DFT results

When Zn substituting for Si (5-fold site) in CaZrFe4Si4 in P4/mmm (1 in 16) is calculated with DFT (r2SCAN) (remark: doubtful: it relaxed to a cell whose proportions differ from the given one's by over 8%), the D(E) averaged from about 0.4 eV below to about 0.4 eV above E_F is 0.484 states/eV per atom, the electron spin polarization in an energy window around E_F is -2.61 %, the cell spin magnetic moment is 38.78 Bohr magnetons and the maximum atom-resolved spin moment is 2.609 Bohr magnetons.
We ran r²SCAN-L on Sc4PtZn2Ga in R-3m, #166 and found that its D(E) averaged from about 0.4 eV below to about 0.4 eV above E_F is 0.581 states/eV per atom.
We ran DFT (r2SCAN) on Al2SiS in I-42d and found that its harmonic average of the effective mass of holes over crystal directions is 0.597 mₑ.
We ran DFT (r2SCAN) on the (10-10) surface of ZrTaAlC in P63mc (13.7 Å film) and found that its D(E) averaged from about 0.2 eV below to about 0.2 eV above E_F is 0.526 states/eV per atom.
When VWFe2(110) in P4/mmm, #123 (film thickness 3.9 Å) is calculated with PBEsol+SOC (remark: doubtful), the surface energy γ is 3.1 J m-2.
We ran DFT (r2SCAN) on the neutral Ga(Nb) defect in Nb2Ga3Al3 in P-4m2, #115 (supercell size: 32 atoms) and found that its computed E_gap (HOMO-LUMO) is 0.000 eV.
We ran DFT (r2SCAN) on GdAgSi in P-62m, #189 and found that its cell volume per atom is 20 A^3/atom.
When CrCuAl2 in P4/mmm, #123 is calculated with DFT (PBEsol) (remark: doubtful: it relaxed to a cell whose proportions differ from the given one's by over 8%), the D(E) averaged from about 0.4 eV below to about 0.4 eV above E_F is 0.543 states/eV per atom, the electron spin polarization in an energy window around E_F is 6.73 % and the maximum atom-resolved spin moment is 1.271 Bohr magnetons.
We ran PET-OMAD-S (machine-learned potential) on Al2InB3P3Sb3 in P31m, #157 and found that its G_H is 52.17 GPa, its E_VRH is 129.4 GPa, its highest Γ-point phonon frequency of the simulation cell is 654.9 cm⁻¹, its ΔE_mix vs. P3m1 InBPSb and P3m1 AlBPSb is -2.936 meV per atom, its Poisson's ratio from the Hill-averaged bulk and shear moduli is 0.241 and its empirically predicted hardness H_V is 7.878 GPa.
When Cs2KNiF6(110) in Fm-3m, #225 (film thickness 9.4 Å) is calculated with DFT (r2SCAN), the D(E) averaged from about 0.2 eV below to about 0.2 eV above E_F is 0.258 states/eV per atom, the electron spin polarization in an energy window around E_F is 28.09 % and the maximum atom-resolved spin moment is 2.061 Bohr magnetons.
We ran DFT (PBEsol) on K2PbSnGeSe4 in Cm, #8 and found that its heat of formation is -0.7 eV per atom.
As measured, Ni (fcc, Fm-3m) has a saturation moment per atom of 0.6 μB. We ran r²SCAN-L on hexagonal close-packed Ni and found that its magnetic moment is 0.6 μB/atom.
When SrAg2Te2(10-11) in P-3m1, #164 (film thickness 10.6 Å) is calculated with DFT (LDA) (remark: doubtful: it includes the strain energy of another functional's geometry), the surface energy γ is 0.3 J m-2.
When Cd4ZnTe5(100) in I-4, #82 (film thickness 15.2 Å) is calculated with DFT (r2SCAN), the surface energy γ is 0.5 J m-2.
We ran DFT (PBEsol) on Pd2Ga2Al in P-3m1, #164 and found that its frequency of the lowest Γ-point optical mode (negative values denote imaginary frequencies) is 115.8 cm⁻¹.
When the (100) surface of Ir3Rh in I4/mmm (7.6 Å film) is calculated with BEEF-vdW, the work function Φ is 5.7 eV.
We ran HSE12s on ZnSnBi2(110) in I-42d, #122 (film thickness 6.9 Å) (remark: doubtful: it includes the strain energy of another functional's geometry) and found that its surface energy γ is 0.4 J m-2.
We ran hybrid DFT (HSE06) on SrH4N2(001) in I4_1/amd, #141 (film thickness 8.2 Å) and found that its ionization potential is 4.8 eV.
We ran DFT (LDA) on BaSrCaRuO6 in F-43m, #216 (remark: not the ground state; doubtful) and found that its cell volume per atom is 13 A^3/atom.
We ran DFT (PBEsol) on IrPd5(11-20) in P-6m2, #187 (film thickness 6.8 Å) and found that its D(E) averaged from about 0.2 eV below to about 0.2 eV above E_F is 1.930 states/eV per atom.
We ran DFT (PBEsol) on Zn substituting for Pd (10-fold site) in Hf2VPd2Ni2As4 in Pm (1 in 6) and found that its D(E) averaged from about 0.4 eV below to about 0.4 eV above E_F is 0.492 states/eV per atom, its electron spin polarization in an energy window around E_F is 21.57 %, its cell spin magnetic moment is 3.707 Bohr magnetons and its maximum atom-resolved spin moment is 1.284 Bohr magnetons.
We ran DFT (r2SCAN) on the S(As) defect in Pb2AsI in R3m, #160 (sublattice concentration 1/7) and found that its substitution energy E_sub is -0.4 eV.
When Ba2PbF6(001) in Immm, #71 (film thickness 19.2 Å) is calculated with SOGGA, the EA is 0.6 eV.
We ran DFT (PBEsol) on NaGeP in P6_3mc, #186 and found that its harmonic average of the effective mass of holes over crystal directions is 0.435 mₑ, its G_H is 28.06 GPa, its E_VRH is 69.01 GPa, its c11 is 109.4 GPa and its c12 is 23.02 GPa.
We ran HISS on Ba2CuP2O8(001) in C2/m, #12 (film thickness 6.6 Å) (remark: not the ground state) and found that its magnetic moment is 0.1 μB/atom.
We ran r²SCAN+D4 on a nanosheet of Sb6SSe3Te5 in Cm, #8 (number of layers: 1) (remark: doubtful) and found that its ionization potential is 5.2 eV.
When MgHf2O5(010) in Cmcm, #63 (film thickness 10.3 Å) is calculated with DFT (PBEsol), the EA is 3.6 eV.
We ran DFT (PBEsol) on In7N2P2Sb3 in R3m, #160 and found that its D(E) averaged from about 0.4 eV below to about 0.4 eV above E_F is 0.154 states/eV per atom.
When Mo6PtAg in Pm-3, #200 is calculated with DFT (r2SCAN), the D(E) averaged from about 0.4 eV below to about 0.4 eV above E_F is 0.893 states/eV per atom.
We ran optPBE-vdW on the neutral V(Se) defect (site 4 of 5) in Zn8S3Se5 in R3m, #160 (48-atom cell, μ_i = μ_i(pure element)) (remark: doubtful: it includes the strain energy of another functional's geometry) and found that its formation energy E_f is 3.0 eV.
We ran r²SCAN+D3(BJ) on the neutral Ta(Te) defect (next to 3 Ta) in HfTaS2Te2 in P3m1, #156 (supercell size: 24 atoms) and found that its average outward displacement of the defect's nearest neighbors is -0.251 Å and its largest host-atom relaxation distance is 0.287 Å.
We ran DFT (r2SCAN) on Ag4Hf2S4TeSe in Cm, #8 and found that its harmonic average of the effective mass of holes over crystal directions is 0.518 mₑ and its ΔE_mix vs. C2/m Ag2HfS2Se and C2/m Ag2HfS2Te is 9.685 meV per atom.